crystal & space group & functional & net spin moment [Bohr magnetons per atom] \\
\hline
CdAu₃ & P6₃/mmc & DFT (PBEsol) & 0.0 \\